Compound, System, Theory, Remark, Zero-point energy correction to the reaction energy relative to the separated reactants [eV]
Ge(110) with a monolayer of H (one on each outermost Ge atom), "etch step (*Ge)(*GeH)GeCl2 + HCl(g) → (*Ge)GeCl3 + *GeH2 (HCl breaking the Ge-Ge chain bond; once the site has reacted with 1 HCl), cell area 1.36 nm²", r2SCAN+rVV10, other bonds change too, 0.02